Calculated properties

compound; symmetry; system; theory; cubic anharmonic force as a percentage of the harmonic force at classical thermal displacements; 100 × τ_4ph⁻¹/τ_total⁻¹ for heat-carrying modes; percentage contribution of tunneling to thermal conductivity
Sr2TeSe; R-3m; 600 K; r2SCAN+rVV10; 26; 23; 4
orthorhombic perovskite SrHfO3; Pnma; 600 K; DFT (r2SCAN); 20; 18; 28